Simulation summary

Formula & Space group & Functional & Remark & Energy of mixing from CaGa2SiN4 and CaGa2SiP4 in the I-42m structure [meV/atom] \\
\hline
CaGa2SiP3N & Cm & r²SCAN & doubtful: the cell and its end members may not have kept one structure & 31.84 \\